First-principles data

We ran r2SCAN on HSE06 geometries on a nearest-neighbor O_N–Hf_Al pair in AlN (aluminium nitride) (charge -1, spin 1/2, about Cs symmetry, nucleus: N with 3 Al at 1.86 to 1.89 Å and 1 Hf at 2.09 Å, 2.09 Å from the atom with the most spin, mean of 2 alike) (remark: in a test radical the isotropic part was over 25% off the all-electron value) and found that its isotropic hyperfine parameter A_iso of ¹⁴N is 3.18 MHz and its dipolar hyperfine coupling T of ¹⁴N (A∥ = A_iso + 2T) is 1.30 MHz.